Simulation summary

monoclinic AlRhTiO5 (P2/c), spin-unpolarized by r²SCAN+U -> ΔHf -2.57 eV atom⁻¹
tetragonal LuMn4Si2 (110) surface (P4_2/mnm) by r²SCAN -> surface formation energy 1.78 J m⁻²
monoclinic Cs3BaI5 (Cm) by r²SCAN -> V/N 53.3 Å^3/atom
Bi2NiS4 (C2/m) by r²SCAN+rVV10 -> maximum local moment m_max 1.42 Bohr magnetons, μ_0M_s 0.00 T, energy gain of the FM state over the most stable alternative spin configuration -22.2 meV per magnetic atom
monoclinic ordered Zr0.5Ti0.5O2 (C2/m) by r²SCAN -> volumetric mass density 4.21 g cm⁻³, formation energy with respect to competing phases 44 meV atom⁻¹, cohesive energy Ec 7.11 eV atom⁻¹; vs experimental value: Zr0.5Ti0.5O2 (orthorhombic, Pbcn): density = 5.15 g/cm³ (theoretical density from unit cell)
hexagonal ScRe2Os2B3C2 (0001) surface (P6_3/mmc) by r²SCAN -> surface formation energy 3.32 J m⁻²
delafossite AgAlO2 (R-3m), Ag vacancy by a hydrogen-like model (on r²SCAN's band mass) (remark: a hydrogen-like estimate) -> acceptor level position above Ev 0.15 eV, distance of the deepest charge transition level from the closer band edge 0.15 eV
rhombohedral LiCa3RuO6 (R-3c) by HSE06 -> magnetic moment 0.00 μ_B/atom
Ti10Mn7C2 (I4/mmm) by r²SCAN -> bulk modulus B 114 GPa
triclinic YNb3O6 (P1) by r²SCAN -> volumetric mass density 5.89 g cm⁻³, cohesive energy Ec 6.88 eV atom⁻¹
orthorhombic TiGe2N4 (Imma) by r²SCAN -> theoretical band gap 0.22 eV
Sr2IrO5 (Pnma) by HSE06 -> theoretical min. direct gap 2.01 eV
tetragonal Cu5Se3 (P4_22_12) by r²SCAN+rVV10 -> V/N 16.6 Å^3/atom
triclinic ZrMo2O7 (P-1) by r²SCAN+rVV10 -> V/N 11.8 Å^3/atom
orthorhombic PbAlF7 (Imma) by r²SCAN -> average discharge voltage to a 1.5 V cutoff vs. Li metal 3.83 V, specific capacity for lithium down to 1.5 V 292 mAh/g, ΔV/V0 after Li uptake to a lower cutoff of 1.5 V 5 %
rhombohedral ScNbN2 (R3m) by r²SCAN -> volumetric mass density 6.28 g cm⁻³, cohesive energy Ec 6.77 eV atom⁻¹